Computed values

orthorhombic Mg₄Bi₆O₁₃ (Amm2, No. 38)
functional: HISS
theoretical electronic band gap: 3.56 eV

monoclinic TiTa₄Mo (C2/m, No. 12), under uniaxial strain of +0.75% in the [100] direction
functional: GAM
theoretical electronic band gap: 0.00 eV

Cs4BeBi2 (R-3m)
functional: WC
theoretical electronic band gap: 0.76 eV

trigonal Pb₃Hg₃S₄Se₂ (P3m1, No. 156)
functional: LDA
theoretical electronic band gap: 0.00 eV